Relaxed structures from a DFT study of a Ga vacancy near the interface of SiO2 on GaN(1-100)

They can include metastable forms and reference structures, such as a clean host or a free molecule. Learned potentials proposed many of the starting structures, and made any amorphous part.

A periodic cell (Ga79H4N80O70Si35, charge -1), relaxed in r2SCAN:
268
Lattice="12.7344 0 0 0 10.3688 0 -0.7418 0.9081 25.2844" pbc="T T T"
N 10.883 4.722 0.388
Ga 10.891 2.737 0.554
N 4.575 4.843 0.625
Ga 10.929 7.949 0.639
Ga 1.389 8.06 0.607
N 10.832 9.897 0.623
N 1.467 10.043 0.596
Ga 1.389 2.808 0.695
N 7.713 4.613 0.686
N 1.409 4.762 0.651
Ga 7.738 8.015 0.7
Ga 4.581 2.881 0.801
Ga 4.546 8.066 0.811
N 4.617 10.018 0.833
Ga 7.728 2.695 0.931
N 7.689 9.982 0.902
N 12.486 2.154 1.359
Ga 12.507 0.271 1.504
Ga 9.349 5.36 1.539
Ga 12.488 5.414 1.457
Ga 2.962 5.484 1.597
N 9.343 7.308 1.619
N 12.546 7.398 1.56
Ga 9.347 0.214 1.718
Ga 2.976 0.294 1.699
N 2.978 2.241 1.685
N 9.395 2.157 1.704
Ga 6.171 5.425 1.652
N 2.918 7.427 1.673
N 6.157 7.369 1.687
Ga 6.145 0.27 1.841
N 6.108 2.21 1.825
N 12.53 4.971 3.315
N 2.986 4.816 3.432
N 9.353 4.768 3.408
Ga 12.534 7.981 3.417
N 12.522 9.958 3.37
Ga 9.422 2.817 3.495
Ga 2.935 2.865 3.501
N 6.16 4.803 3.491
Ga 2.939 8.029 3.505
Ga 6.162 8 3.525
Ga 9.357 7.958 3.46
N 9.346 9.906 3.511
N 2.962 9.981 3.5
Ga 6.153 2.856 3.598
N 6.148 9.949 3.614
Ga 1.347 5.405 4.326
Ga 10.973 5.375 4.327
Ga 7.782 0.23 4.444
Ga 10.966 0.22 4.377
Ga 1.328 0.277 4.364
N 7.773 2.186 4.437
Ga 4.551 5.442 4.398
Ga 7.783 5.412 4.382
N 1.368 7.383 4.422
N 4.544 7.389 4.427
N 7.765 7.358 4.42
N 10.954 7.356 4.394
Ga 4.531 0.255 4.453
N 10.806 2.087 4.518
N 1.503 2.157 4.495
N 4.552 2.206 4.457
Ga 1.363 2.838 6.229
Ga 10.958 2.818 6.232
N 1.372 4.794 6.201
N 4.564 4.795 6.241
N 7.768 4.778 6.23
N 10.945 4.776 6.202
Ga 1.373 8.015 6.248
Ga 10.962 7.993 6.23
N 10.957 9.935 6.238
N 1.366 9.963 6.222
Ga 4.552 2.838 6.27
Ga 7.782 2.821 6.259
Ga 4.548 8.02 6.264
Ga 7.766 8.006 6.252
N 4.546 9.97 6.276
N 7.765 9.958 6.275
Ga -0.21 5.419 7.141
Ga 2.954 5.431 7.135
Ga 6.172 5.424 7.143
Ga 9.367 5.41 7.144
Ga 9.375 10.603 7.15
N -0.21 2.185 7.179
N 2.969 2.198 7.181
N 6.17 2.195 7.165
N 9.352 2.188 7.21
N -0.193 7.368 7.212
N 2.959 7.383 7.209
N 6.153 7.376 7.168
N 9.367 7.362 7.161
Ga -0.205 10.598 7.154
Ga 2.942 10.615 7.155
Ga 6.155 10.607 7.153
Ga -0.221 2.832 8.987
Ga 2.967 2.839 8.981
Ga 6.171 2.838 8.988
Ga 9.345 2.832 9.029
N -0.217 4.789 8.998
N 2.959 4.797 8.98
N 6.174 4.793 8.993
N 9.357 4.782 9.001
Ga 6.147 8.016 9
Ga 9.374 8.013 8.981
N -0.202 9.961 9
N 2.958 9.969 8.995
N 6.148 9.966 8.985
N 9.356 9.967 8.994
Ga -0.178 8.014 9.052
Ga 2.959 8.025 9.054
N 1.374 2.176 9.873
N 4.575 2.185 9.877
Ga 4.563 5.442 9.873
Ga 7.772 5.406 9.93
Ga 10.934 5.411 9.947
Ga 1.372 5.454 9.908
N 7.767 7.358 9.864
Ga 1.382 10.58 9.935
Ga 4.553 10.594 9.904
Ga 7.742 10.623 9.871
Ga 10.948 10.606 9.909
N 7.741 2.21 9.964
N 10.935 2.197 9.955
N 4.554 7.391 9.985
N 10.955 7.364 9.955
N 1.404 7.398 10.086
Ga 1.379 2.871 11.641
Ga 7.776 8.035 11.643
Ga 4.556 2.847 11.666
N 1.362 4.834 11.724
N 4.564 4.805 11.683
N 4.534 9.96 11.731
N 7.723 9.98 11.677
N 10.95 9.953 11.732
Ga 7.715 2.834 11.816
Ga 10.942 2.848 11.782
N 7.789 4.777 11.8
N 10.909 4.796 11.807
Ga 4.578 8.026 11.843
Ga 10.959 8.005 11.769
N 1.388 9.933 11.766
Ga 1.412 8.013 12.01
N 2.954 2.229 12.527
N -0.161 2.147 12.62
N 6.253 7.336 12.616
Ga 9.327 10.584 12.595
N 6.091 2.142 12.729
N 9.338 2.148 12.653
Ga 2.986 5.414 12.654
Ga 6.15 5.38 12.652
N 9.323 7.422 12.654
Ga -0.2 10.545 12.695
Ga 6.136 10.547 12.666
Ga 2.963 10.616 12.721
Ga -0.213 5.368 12.753
Ga 9.345 5.44 12.806
N -0.241 7.322 12.912
N 3.105 7.369 13.114
H 9.365 2.421 13.638
Si 0.037 2.761 14.248
Si 2.896 2.866 14.167
O 5.992 4.414 14.189
O 2.886 4.454 14.162
O 6.099 9.541 14.196
O 9.166 9.777 14.196
H 2.888 10.289 14.199
Si 5.757 2.841 14.328
O -0.191 4.343 14.262
Si 6.377 7.968 14.26
Si 9.222 8.181 14.258
O -0.225 9.617 14.277
Si 12.153 8.075 14.513
O 9.467 5.032 14.586
O 1.509 2.304 14.792
O 4.274 2.361 14.832
Si 3.635 7.481 14.888
O 7.833 7.601 14.898
O 10.608 7.753 14.948
O 5.215 7.083 14.958
O 11.649 1.923 15.057
O 6.678 2.154 15.429
O 3.682 8.919 15.685
O 0.171 7.38 15.757
O 2.855 6.45 15.855
Si 9.364 4.718 16.158
O 7.903 4.145 16.515
Si 11.37 2.298 16.6
O 10.386 3.547 16.606
Si 7.274 2.708 16.818
O 8.258 1.488 17.131
O 9.621 5.89 17.238
O 0.042 2.723 17.259
Si 3.902 9.173 17.288
O 10.784 1.04 17.423
Si 0.103 7.599 17.374
Si 2.791 6.424 17.486
O 0.408 9.179 17.559
O 2.804 10.309 17.66
O 1.248 6.6 17.943
O 3.638 7.719 17.972
O 5.297 9.64 17.994
O 6.295 2.953 18.062
Si 9.361 1.091 18.199
O 3.425 5.105 18.166
O 11.484 7.311 18.187
Si 1.441 9.997 18.481
Si 10.121 6.554 18.619
Si 0.432 2.513 18.811
O 9.018 10.04 18.805
O 0.814 0.974 19.072
O 1.645 3.475 19.121
O 8.936 7.526 19.125
O 9.4 2.261 19.32
Si 3.108 4.029 19.348
O 4.15 2.806 19.375
Si 5.738 2.565 19.518
Si 5.63 9.854 19.597
O 11.941 2.951 19.745
O 1.828 9.001 19.666
O 6.05 1.024 19.84
Si 8.552 8.909 19.843
O 10.436 5.615 19.923
O 6.935 8.982 20.046
Si 10.588 2.406 20.42
O 4.303 9.568 20.503
O 6.384 3.433 20.727
O 3.139 4.673 20.817
Si 2.909 8.777 20.828
O 10.886 0.913 20.924
O 3.306 7.232 20.89
O 8.162 5.34 21.137
O 5.478 5.837 21.218
O 9.425 9.099 21.208
Si 9.764 5.097 21.319
O 10.091 3.513 21.474
Si 6.69 4.799 21.538
Si 3.88 5.896 21.531
O 12.062 9.005 21.768
Si 10.713 9.922 21.787
O 2.06 9.159 22.134
O 10.349 5.788 22.69
Si 0.583 9.311 22.792
O 3.469 5.813 23.102
O 0.318 10.899 23.109
O 6.7 4.674 23.156
O 10.52 10.456 23.288
O 2.635 0.871 23.839
O 8.181 11.01 23.807
O 8.26 6.608 23.91
O 5.414 11.06 23.882
Si 9.867 6.485 24.092
O 5.624 6.814 24.106
O 0.552 8.445 24.147
Si 6.897 5.854 24.245
Si 9.709 1.042 24.272
Si 1.108 1.304 24.264
O 9.974 2.62 24.303
O 10.415 7.955 24.338
O 0.866 2.879 24.35
Si 4.035 6.632 24.37
Si 6.846 1.158 24.542
Si 4.025 1.299 24.506
O 4.07 2.896 24.54
O 3.483 8.116 24.517
H 7.026 8.714 24.478
O 6.928 2.732 24.652
H 0.71 6.002 24.968

A periodic cell (Ga79H4N80O70Si35, charge -1), relaxed in r2SCAN:
268
Lattice="12.7344 0 0 0 10.3688 0 -0.7418 0.9081 25.2844" pbc="T T T"
N 10.844 4.846 0.312
N 1.509 4.919 0.545
N 4.609 4.873 0.637
Ga 10.898 7.948 0.616
Ga 1.45 8.05 0.594
N 7.722 4.648 0.662
Ga 7.737 8.065 0.684
N 10.849 9.909 0.692
N 1.45 10.071 0.666
Ga 4.603 2.92 0.847
Ga 10.965 2.925 0.81
Ga 4.575 8.1 0.803
N 4.629 10.055 0.834
Ga 1.385 3.003 0.928
N 7.706 10.032 0.903
Ga 7.754 2.744 0.976
Ga 12.514 5.502 1.232
Ga 9.334 5.399 1.521
N 12.555 7.451 1.524
Ga 3.018 5.527 1.595
N 9.332 7.336 1.602
Ga 12.518 10.286 1.593
Ga 3 0.309 1.745
N 9.416 2.173 1.745
N 3.003 2.251 1.714
Ga 6.195 5.445 1.659
N 6.176 7.391 1.673
N 2.955 7.459 1.67
Ga 9.343 0.237 1.77
N 6.13 2.226 1.845
Ga 6.158 0.29 1.861
N 12.512 3.136 2.03
N 12.506 4.548 2.925
N 9.328 4.73 3.364
N 3.013 4.769 3.393
Ga 12.54 7.918 3.43
N 12.533 9.9 3.437
N 6.168 4.793 3.485
Ga 9.377 7.92 3.466
Ga 2.936 7.987 3.517
Ga 6.171 7.984 3.527
N 2.974 9.933 3.514
N 9.361 9.868 3.531
Ga 2.974 2.796 3.563
Ga 6.166 2.839 3.631
Ga 9.405 2.764 3.569
N 6.159 9.925 3.613
Ga 1.331 5.204 4.233
Ga 10.996 5.187 4.224
N 10.988 7.203 4.339
Ga 10.958 0.241 4.412
Ga 1.367 0.282 4.396
Ga 4.556 5.406 4.397
Ga 7.79 5.383 4.385
N 1.346 7.223 4.368
N 7.777 7.327 4.412
N 4.55 7.351 4.419
Ga 4.545 0.218 4.47
Ga 7.788 0.197 4.463
N 1.507 2.128 4.474
N 7.756 2.148 4.455
N 10.83 2.085 4.518
N 4.59 2.163 4.473
N 1.359 4.714 6.147
N 10.96 4.706 6.147
Ga 1.363 2.745 6.204
Ga 10.956 2.736 6.229
N 4.567 4.74 6.23
N 7.773 4.727 6.221
Ga 1.369 7.919 6.212
Ga 10.972 7.902 6.194
N 1.374 9.87 6.212
N 10.959 9.85 6.228
Ga 4.553 2.778 6.285
Ga 7.788 2.764 6.277
Ga 4.552 7.968 6.263
Ga 7.772 7.959 6.252
N 4.554 9.915 6.282
N 7.768 9.907 6.283
Ga -0.209 5.342 7.106
Ga 9.383 5.347 7.114
Ga 2.943 5.362 7.103
Ga 6.175 5.369 7.137
N 9.377 7.299 7.14
Ga -0.2 10.519 7.144
Ga 9.386 10.548 7.15
N -0.206 2.103 7.182
N 2.971 2.134 7.191
N 6.173 2.144 7.18
N 9.35 2.129 7.233
N -0.191 7.292 7.191
N 2.957 7.315 7.185
N 6.157 7.322 7.161
Ga 2.94 10.554 7.152
Ga 6.159 10.56 7.161
Ga -0.218 2.766 8.977
Ga 2.966 2.779 8.979
Ga 6.172 2.785 8.997
Ga 9.345 2.776 9.034
N -0.215 4.727 8.973
N 2.954 4.741 8.957
N 6.175 4.74 8.987
N 9.364 4.729 8.981
Ga -0.175 7.952 9.032
Ga 2.956 7.966 9.036
Ga 6.149 7.964 8.994
Ga 9.382 7.955 8.964
N -0.2 9.896 8.995
N 2.96 9.908 8.992
N 6.15 9.912 8.989
N 9.359 9.908 8.992
N 1.374 2.12 9.878
N 4.574 2.133 9.884
Ga 1.371 5.396 9.889
Ga 4.557 5.388 9.857
Ga 7.778 5.354 9.913
Ga 10.939 5.353 9.929
N 7.773 7.306 9.851
N 10.96 7.307 9.941
Ga 1.383 10.524 9.926
Ga 4.552 10.543 9.9
Ga 7.747 10.573 9.867
Ga 10.952 10.553 9.899
N 10.939 2.143 9.959
N 7.741 2.159 9.974
N 4.553 7.338 9.972
N 1.405 7.34 10.071
Ga 1.377 2.821 11.641
Ga 7.778 7.988 11.629
Ga 4.552 2.8 11.666
N 1.363 4.786 11.712
N 4.559 4.759 11.671
N 4.532 9.913 11.729
N 7.725 9.932 11.674
N 10.951 9.905 11.723
Ga 7.715 2.787 11.818
Ga 10.943 2.799 11.78
N 7.79 4.731 11.787
N 10.91 4.748 11.797
Ga 4.577 7.979 11.83
Ga 10.961 7.958 11.752
N 1.389 9.886 11.759
Ga 1.414 7.966 11.993
N 2.95 2.184 12.534
N -0.163 2.102 12.63
Ga 6.149 5.336 12.633
Ga 2.984 5.371 12.647
N 6.254 7.292 12.605
N 9.326 7.379 12.64
Ga 9.329 10.537 12.587
N 6.089 2.097 12.73
N 9.339 2.102 12.655
Ga -0.212 5.327 12.737
Ga -0.2 10.502 12.684
Ga 6.136 10.502 12.658
Ga 2.961 10.569 12.717
Ga 9.344 5.399 12.789
N -0.238 7.282 12.899
N 3.106 7.329 13.108
H 9.368 2.369 13.641
Si 2.892 2.827 14.17
O 2.883 4.415 14.158
O 5.982 4.378 14.174
Si 6.38 7.927 14.248
Si 9.227 8.134 14.246
O 6.104 9.5 14.19
O 9.174 9.73 14.19
H 2.878 10.243 14.196
Si 0.035 2.73 14.251
Si 5.753 2.805 14.321
O -0.185 4.314 14.254
O -0.233 9.583 14.27
Si 12.155 8.038 14.497
O 9.444 5.018 14.579
O 1.504 2.271 14.802
O 4.272 2.325 14.836
Si 3.639 7.454 14.88
O 7.837 7.558 14.886
O 10.614 7.704 14.935
O 5.216 7.05 14.953
O 11.634 1.928 15.079
O 6.683 2.139 15.429
O 0.185 7.36 15.744
O 3.689 8.891 15.688
O 2.857 6.429 15.852
Si 9.335 4.738 16.155
O 7.882 4.15 16.522
Si 11.352 2.334 16.612
O 10.38 3.593 16.62
Si 7.236 2.721 16.822
O 8.202 1.504 17.195
O 9.555 5.937 17.223
O 0.021 2.748 17.282
Si 3.905 9.155 17.289
O 10.75 1.085 17.438
Si 0.109 7.586 17.357
Si 2.791 6.412 17.48
O 0.417 9.164 17.555
O 2.809 10.294 17.664
O 1.249 6.589 17.941
O 6.212 2.992 18.029
O 3.639 7.703 17.981
O 5.303 9.629 17.992
Si 9.342 1.151 18.236
O 3.42 5.09 18.159
O 11.48 7.303 18.151
Si 1.44 9.989 18.48
Si 10.101 6.588 18.592
Si 0.42 2.511 18.827
O 9.038 10.115 18.892
O 0.793 0.963 19.061
O 1.648 3.452 19.136
O 8.971 7.595 19.152
O 9.397 2.356 19.319
Si 3.086 4.059 19.372
Si 5.733 2.602 19.514
O 4.144 2.854 19.48
Si 5.644 9.887 19.585
O 1.834 9.001 19.675
O 6.07 1.059 19.802
O 11.952 2.966 19.788
O 10.414 5.621 19.877
Si 8.565 8.96 19.894
O 6.943 9.02 20.068
Si 10.567 2.477 20.438
O 4.311 9.637 20.491
O 6.426 3.462 20.703
O 3.044 4.787 20.802
Si 2.913 8.876 20.856
O 10.81 0.988 20.966
O 3.304 7.344 21.042
O 8.135 5.413 21.101
O 5.432 5.84 21.193
Si 9.735 5.16 21.285
O 9.416 9.147 21.283
O 10.066 3.581 21.499
Si 6.676 4.84 21.509
Si 3.847 5.944 21.557
O 12.074 9.15 21.788
Si 10.689 10.009 21.845
O 2.073 9.4 22.122
O 10.322 5.892 22.629
Si 0.596 9.488 22.794
O 6.699 4.713 23.125
O 3.468 5.799 23.134
O 0.295 11.06 23.165
O 10.55 10.571 23.348
O 2.565 1.079 23.939
O 8.215 6.688 23.851
O 5.427 11.16 23.899
O 8.271 11.214 23.873
Si 9.819 6.571 24.026
O 5.62 6.854 24.091
O 0.58 8.573 24.117
Si 6.888 5.886 24.221
O 10.386 8.043 24.275
Si 9.805 1.171 24.373
Si 1.024 1.439 24.376
Si 4.04 6.649 24.38
Si 4.027 1.394 24.535
O 3.474 8.134 24.517
H 7.041 8.803 24.453
Si 6.869 1.259 24.566
O 10.268 2.696 24.606
O 0.592 2.956 24.63
O 4.11 2.987 24.562
O 6.934 2.832 24.676
H 0.923 6.04 24.845

A periodic cell (Ga79H4N80O70Si35, charge +1), relaxed in r2SCAN:
268
Lattice="12.7344 0 0 0 10.3688 0 -0.7418 0.9081 25.2844" pbc="T T T"
N 10.893 4.7 0.385
Ga 10.979 2.716 0.548
Ga 1.338 2.77 0.647
N 1.406 4.729 0.641
N 4.577 4.839 0.609
Ga 10.954 7.93 0.603
Ga 1.383 8.034 0.567
N 10.837 9.874 0.595
N 1.497 10.008 0.554
Ga 4.602 2.887 0.716
N 7.718 4.607 0.679
Ga 7.748 8.01 0.688
Ga 4.553 8.061 0.799
N 4.629 10.014 0.828
Ga 7.727 2.692 0.868
N 7.704 9.98 0.902
Ga 12.526 0.255 1.408
N 12.512 2.121 1.428
Ga 9.37 5.379 1.482
Ga 12.49 5.36 1.49
Ga 2.946 5.499 1.537
N 12.555 7.34 1.516
Ga 6.176 5.43 1.629
N 9.353 7.315 1.619
Ga 9.373 0.195 1.683
Ga 2.971 0.267 1.656
N 9.419 2.145 1.707
N 2.98 2.222 1.653
N 2.922 7.429 1.67
N 6.164 7.371 1.685
Ga 6.155 0.274 1.818
N 6.114 2.222 1.815
Ga 9.147 2.946 3.342
Ga 3.245 2.989 3.307
N 12.509 4.919 3.344
N 12.529 9.815 3.264
N 2.988 4.838 3.425
N 9.341 4.804 3.411
Ga 12.535 7.859 3.362
N 6.157 4.815 3.494
Ga 2.933 8.022 3.494
Ga 6.162 8.021 3.509
Ga 9.363 7.963 3.451
N 2.942 10.024 3.496
N 9.372 9.959 3.514
Ga 6.165 2.873 3.586
N 6.151 9.976 3.606
Ga 1.302 5.402 4.314
Ga 11 5.398 4.324
Ga 1.257 10.439 4.311
Ga 11.053 10.406 4.312
Ga 7.787 0.221 4.447
Ga 4.561 5.491 4.412
Ga 7.763 5.468 4.402
N 1.379 7.381 4.429
N 4.545 7.424 4.423
N 7.763 7.4 4.419
N 10.937 7.375 4.405
Ga 4.529 0.245 4.452
N 4.531 2.215 4.459
N 7.803 2.196 4.454
N 0.389 1.909 4.74
N 11.883 1.899 4.737
N 1.354 4.801 6.201
N 4.556 4.821 6.237
N 7.762 4.81 6.232
N 10.94 4.796 6.209
Ga 10.956 8.007 6.238
N 1.343 9.992 6.211
N 10.967 9.983 6.216
Ga 4.539 2.877 6.283
Ga 7.774 2.866 6.285
Ga 1.366 8.014 6.254
Ga 4.543 8.039 6.274
Ga 7.76 8.03 6.265
N 4.538 9.993 6.27
N 7.763 9.985 6.272
Ga 1.272 2.893 6.371
Ga 11.008 2.888 6.379
N 2.917 2.21 7.114
N 6.158 2.218 7.147
Ga 2.948 5.455 7.147
N 9.377 2.206 7.159
Ga 9.355 5.443 7.166
Ga 6.163 5.452 7.163
Ga 12.514 5.455 7.18
N -0.202 7.396 7.223
N 2.951 7.404 7.207
N 6.147 7.4 7.167
N 9.364 7.391 7.165
Ga -0.212 10.604 7.219
Ga 2.933 10.617 7.158
Ga 6.149 10.625 7.163
Ga 9.372 10.612 7.155
N 12.506 2.2 7.348
Ga 2.949 2.849 8.984
Ga 9.346 2.848 9.046
Ga 6.162 2.856 8.995
N -0.224 4.817 9.022
N 2.948 4.805 8.971
N 6.168 4.808 8.991
N 9.354 4.795 9
Ga 6.141 8.031 9.016
Ga 9.371 8.032 9.003
N -0.209 9.966 9.03
N 2.945 9.988 8.986
N 6.143 9.982 8.979
N 9.358 9.991 8.986
Ga -0.233 2.865 9.124
Ga -0.182 8.021 9.092
Ga 2.951 8.04 9.072
N 1.386 2.186 9.908
N 4.559 2.196 9.854
N 7.737 2.222 9.944
Ga 7.766 5.42 9.946
Ga 1.373 5.472 9.938
Ga 4.554 5.454 9.884
N 7.763 7.373 9.863
Ga 4.546 10.603 9.912
Ga 7.737 10.633 9.881
Ga 10.938 10.618 9.947
N 10.906 2.209 10.003
Ga 10.92 5.43 9.983
N 4.547 7.404 9.982
N 10.944 7.381 9.97
Ga 1.38 10.589 9.971
N 1.404 7.413 10.097
Ga 1.389 2.881 11.685
Ga 4.549 2.854 11.668
N 1.361 4.842 11.739
N 4.557 4.811 11.68
Ga 7.771 8.043 11.657
N 4.527 9.967 11.726
N 7.722 9.989 11.675
Ga 7.708 2.843 11.822
Ga 10.925 2.86 11.842
N 7.785 4.784 11.796
N 10.903 4.806 11.826
Ga 10.953 8.013 11.802
N 1.385 9.94 11.785
N 10.942 9.962 11.753
Ga 4.57 8.033 11.859
Ga 1.413 8.021 12.05
N 2.963 2.231 12.543
N -0.161 2.155 12.634
N 6.246 7.34 12.613
Ga 9.316 10.592 12.621
N 6.085 2.147 12.712
N 9.317 2.156 12.678
Ga 2.986 5.422 12.674
Ga 6.144 5.387 12.658
N 9.313 7.429 12.664
Ga -0.205 10.556 12.725
Ga 2.965 10.621 12.741
Ga 6.131 10.553 12.671
Ga -0.216 5.378 12.78
Ga 9.334 5.449 12.83
N -0.246 7.329 12.926
N 3.097 7.376 13.117
H 9.316 2.427 13.664
Si 2.909 2.868 14.189
O 5.997 4.414 14.182
O 2.898 4.455 14.172
O 6.087 9.54 14.189
O 9.145 9.779 14.21
H 2.902 10.281 14.215
Si 0.043 2.763 14.273
Si 5.768 2.841 14.329
O -0.184 4.346 14.277
Si 6.366 7.967 14.267
Si 9.209 8.184 14.277
O -0.224 9.617 14.292
Si 12.147 8.078 14.54
O 9.462 5.018 14.592
O 1.518 2.302 14.797
O 4.29 2.358 14.84
O 5.205 7.071 14.947
Si 3.629 7.483 14.908
O 7.82 7.596 14.902
O 10.599 7.757 14.954
O 11.649 1.916 15.058
O 6.709 2.144 15.401
O 3.692 8.923 15.688
O 0.161 7.374 15.774
O 2.843 6.452 15.863
Si 9.362 4.702 16.17
O 7.903 4.126 16.525
Si 11.373 2.286 16.607
O 10.386 3.532 16.606
Si 7.29 2.677 16.811
O 8.277 1.456 17.104
O 0.052 2.719 17.246
O 9.627 5.883 17.235
Si 3.901 9.178 17.296
O 10.797 1.023 17.428
Si 0.097 7.599 17.395
Si 2.785 6.425 17.5
O 0.399 9.182 17.563
O 2.799 10.311 17.656
O 1.245 6.602 17.959
O 3.634 7.723 17.974
O 5.296 9.643 18.001
O 6.303 2.897 18.051
Si 9.365 1.056 18.188
O 3.425 5.106 18.173
O 11.477 7.309 18.206
Si 1.435 10.006 18.478
Si 10.12 6.536 18.624
Si 0.432 2.52 18.804
O 9.024 9.999 18.782
O 0.819 0.984 19.073
O 1.629 3.496 19.131
O 8.928 7.49 19.146
O 9.384 2.218 19.318
O 4.136 2.771 19.325
Si 3.111 4.008 19.335
Si 5.722 2.538 19.504
Si 5.63 9.837 19.606
O 11.922 2.95 19.718
O 1.818 9.011 19.666
Si 8.55 8.887 19.836
O 6.034 1.008 19.874
O 10.436 5.579 19.918
O 6.938 8.969 20.049
Si 10.586 2.379 20.398
O 4.31 9.521 20.513
O 6.345 3.436 20.711
O 3.193 4.615 20.823
O 3.272 7.185 20.841
Si 2.907 8.741 20.806
O 10.915 0.89 20.903
O 8.165 5.309 21.155
O 5.495 5.864 21.22
O 9.424 9.092 21.204
Si 9.768 5.055 21.307
O 10.087 3.472 21.472
Si 6.68 4.791 21.52
Si 3.89 5.88 21.498
O 12.061 8.969 21.754
Si 10.723 9.904 21.76
O 2.073 9.093 22.134
O 10.357 5.745 22.686
Si 0.59 9.263 22.762
O 3.489 5.814 23.083
O 0.343 10.857 23.083
O 6.671 4.672 23.154
O 10.545 10.45 23.267
O 8.193 10.973 23.79
O 2.671 11.188 23.807
O 8.271 6.597 23.92
O 5.437 11.016 23.882
Si 9.883 6.46 24.067
O 5.635 6.837 24.132
O 0.548 8.399 24.127
Si 9.718 1.029 24.237
Si 1.145 1.269 24.215
Si 6.898 5.856 24.219
O 9.942 2.609 24.315
O 0.95 2.846 24.329
Si 4.041 6.639 24.339
O 10.418 7.935 24.313
Si 6.866 1.125 24.521
Si 4.046 1.261 24.477
O 4.104 2.86 24.506
O 3.471 8.112 24.52
H 7.049 8.713 24.469
O 6.948 2.703 24.627
H 0.675 5.988 24.963
